Simulation summary

formula & case & functional & remark & result \\
\hline
*SiHOC(CF₃)(CHC(CF₃)(O)) dissociation to *hfac + *SiH on Rh(100) & hfac: hexafluoroacetylacetonate & r2SCAN+rVV10//rev-vdW-DF2 & not checked against measurements & ΔrE for separately adsorbed species -0.47 eV \\
a-GaZnO (Ga:Zn = 1:5) & Ga atom (bonded to 4 O; 3.54 Å from the defect) at an O vacancy (charge +2; the missing O was bonded to 4 Zn; nearest metals Zn at 2.0 Å, Zn at 2.2 Å, Zn at 2.6 Å, Zn at 2.9 Å and Zn at 3.3 Å) & r2SCAN meta-GGA & such values missed their lab check; a learned potential made the glass & ⁷¹Ga quadrupole coupling constant (C_Q) -15.1 MHz; EFG tensor asymmetry 0.47 \\